Computed values

When one Ca atom on free-standing pristine monolayer 1T-PtSe2 is calculated with HSE06+rVV10 on r2SCAN+rVV10 geometries (remark: the same calculation in r2SCAN+rVV10 missed its lab check; may not be converged), the transition-state energy for penetration relative to the free atom is 0.12 eV.